Calculated properties

Crystal  Space group  System  Functional  Computed VBM–CBM gap [eV]
NiCuTe  F$\bar{4}$3m  -1% biaxial strain in the (001) plane  HSE06  0.00
GaAlAs2  P3m1  -  PBEsol  0.69